DFT results

formula; symmetry; system; method; remark; result
intermetallic Ta3RhCo8; P2/m; Ta-site Zr (next to 10 Co and 2 Rh), site fraction 1/6; r²SCAN; -; density of states within about 0.4 eV of the Fermi level 0.851 states/eV per atom
Zr2TiRuN4 (zirconium titanium ruthenium nitride); P2_1/m; neutral vacant N site (next to 3 Ti and 3 Zr), cell size N_atoms = 32; r²SCAN; -; density of states within about 0.4 eV of the Fermi level 0.301 states/eV per atom
intermetallic AgZnGa; P3m1; -; TM; doubtful; density of states within about 0.4 eV of the Fermi level 0.344 states/eV per atom
Nb2Mo3S7Se3; -; neutral vacant S site (site 6 of 7) in a sheet, cell size N_atoms = 30; PBEsol; -; density of states within about 0.4 eV of the Fermi level 0.445 states/eV per atom
MgRuO4 (magnesium ruthenium oxide); I4_1/a; -; LAK; -; "density of states within about 0.4 eV of the Fermi level 0.212 states/eV per atom; spin polarisation near the Fermi level 69.94 %; largest spin moment on one atom 1.106 μB"
SrGaSi (strontium gallium silicide); P-6m2; Ga-site Zn, site fraction 1/8; HSE06; -; density of states within about 0.4 eV of the Fermi level 0.288 states/eV per atom
TiPd4; I4/m; neutral Ti-on-Pd antisite, 30-atom cell; BEEF-vdW; -; density of states within about 0.4 eV of the Fermi level 0.829 states/eV per atom
Sc6Zn6SnSi2; C2/m; -; WC; -; density of states within about 0.4 eV of the Fermi level 0.696 states/eV per atom
NaBa2Ta3O9; P-3m1; neutral Ta vacancy (site 1 of 2), 30-atom cell; HSEsol; -; density of states within about 0.4 eV of the Fermi level 0.328 states/eV per atom
1T-tantalum disulphide; -; Ta-site Hf, site fraction 1/9; r²SCAN; -; density of states within about 0.4 eV of the Fermi level 0.439 states/eV per atom
intermetallic Mg4IrNiIn2; P-6m2; Mg-site Cd (next to 3 In, 3 Ir, 4 Mg and 1 Ni), site fraction 1/16; PBEsol; -; density of states within about 0.4 eV of the Fermi level 0.459 states/eV per atom
Ta7Ru6B8 (tantalum ruthenium boride); P6/m; B-site Ga (6-fold site), site fraction 1/16; HISS; -; density of states within about 0.4 eV of the Fermi level 0.275 states/eV per atom
plumbic oxide; Pnma; -; TPSS; -; density of states within about 0.4 eV of the Fermi level 0.526 states/eV per atom
Mg3Pt2Au; P4/mmm; neutral Mg-on-Au antisite, 54-atom cell; rMS-RPBEl; -; density of states within about 0.4 eV of the Fermi level 0.251 states/eV per atom
SnReS4 (tin rhenium sulfide); Cm; -; vdW-DF3-opt2; -; density of states within about 0.4 eV of the Fermi level 0.337 states/eV per atom
intermetallic Fe2Pt3Cu; P4/mmm; -; PBEsol; -; "density of states within about 0.4 eV of the Fermi level 0.792 states/eV per atom; spin polarisation near the Fermi level -19.02 %; largest spin moment on one atom 2.853 μB"